Calculated properties

amorphous InGaZnO4, Ga atom (bonded to 4 O; 2.99 Å from the defect) at interstitial H (charge +1; as a hydroxyl; nearest metals Ga at 2.5 Å, Zn at 2.5 Å, Zn at 2.7 Å, Ga at 2.8 Å and Ga at 3.0 Å) / LAK on r2SCAN geometries (remark: such values missed their lab check; a learned potential made the glass; includes a lasting rearrangement of the glass) / ⁷¹Ga quadrupolar coupling constant C_Q 18.0 MHz